Computed values

When interstitial H (3.2 Å into the electrode from the electrode's outer plane; nearest its centre are H at 0.0 Å, Ta at 1.7 Å and Ta at 1.8 Å) in a stack of amorphous HfO2 between TaN(001) electrodes with 4.8 more O per nm² is calculated with PBEsol on r2SCAN geometries (remark: atoms' shifts narrowly missed their lab check; one small model of the interface; the stack has a lower, rebuilt form), the initial-state N 1s BE with the defect minus that without it, for one atom 2.3 Å from the defect center is -0.18 eV, the initial-state Ta 4f BE with the defect minus that without it, for one atom 2.6 Å from the defect center is 0.00 eV, the initial-state Ta 4f BE shift due to the defect for the atom with the lower of 2 distinct values 3.0 Å from its center is -0.42 eV, the initial-state ΔBE(Ta 4f) due to the defect (single atom, higher ΔBE of 2 site types 3.0 Å from defect center) is -0.09 eV, the initial-state Ta 4f BE with the defect minus that without it, for one atom 3.2 Å from the defect center is 0.11 eV and the initial-state N 1s BE shift due to the defect for the atom with the lower of 2 distinct values 3.4 Å from its center is -0.04 eV.